DFT results

* Sn₃SeS₃ in P2₁/m: r2SCAN + SOC (remark: The undoped crystal's own electrons and holes change the coefficient by 10 μV/K or more up to 10¹⁹ per cm³ at 300 K, up to 10²⁰ at 600 K and up to 10²⁰ at 900 K, and the second set's often at heavier doping and lower temperature too. Those values, of which some even have their sign reversed, hang on the overlap, and on giving electrons and holes the same relaxation time. r2SCAN can close a real gap. HSE06 gives these bands a gap of 0.20 eV) intrinsic electrical conductivity in the most conductive direction divided by the relaxation time at 300 K 3.5 ×10¹⁸ per Ω m s, intrinsic electrical conductivity in the most conductive direction divided by the relaxation time at 600 K 6.5 ×10¹⁸ per Ω m s, intrinsic electrical conductivity in the most conductive direction divided by the relaxation time at 900 K 9.4 ×10¹⁸ per Ω m s, σ/τ (no doping, second principal direction, T = 300 K) 1.5 ×10¹⁸ per Ω m s, σ/τ (no doping, second principal direction, T = 600 K) 4.4 ×10¹⁸ per Ω m s, σ/τ (no doping, second principal direction, T = 900 K) 9.1 ×10¹⁸ per Ω m s
* BaYAuTeSe₂ in Cmcm: HSE06 + SOC intrinsic electrical conductivity divided by the relaxation time at 900 K 0.0011 ×10¹⁸ per Ω m s